Sr6AuN (C2/m), C substituting for N, 1 in 4
functional: DFT (r2SCAN)
lattice parameter along the a axis: 7.352 Å
cell length b: 12.73 Å
lattice parameter c: 7.199 Å
average distance from the dopant site to its 6 nearest neighbors: 2.721 Å
ΔV_atom/V_atom: 1.188 %

scheelite HfGeO4, Mn substituting for Hf (Mn_Hf), on 1 of 4 sublattice sites
functional: DFT (r2SCAN)
net spin magnetisation per cell: 3 μ_B
largest local spin magnetic moment μ_spin: 2.803 μ_B